Crystal & Case & Theory & Ionisation energy [eV] \\
\hline
Mo2SeS3 & sheet & HSE06@PBE & 5.83 \\
cobalt bromide & two-dimensional crystal, +1.5% biaxial strain in its plane & MS2 & 6.61 \\
PbAsSe & two-dimensional crystal & PBEsol & 5.73 \\
Zr2SSe3 & two-dimensional crystal & r2SCAN & 6.72 \\